First-principles data

## a free-standing (112) film of 2 cation layers cut from anatase (I41/amd) TiO2, bare
HSE06 on r²SCAN+rVV10 geometries results
remark: not checked against measurements; the film left that phase as it relaxed, and what it became depends on the search; these methods wrongly put other TiO2 phases below rutile
E − E_bulk(rutile, P42/mnm): 469.0 meV per cation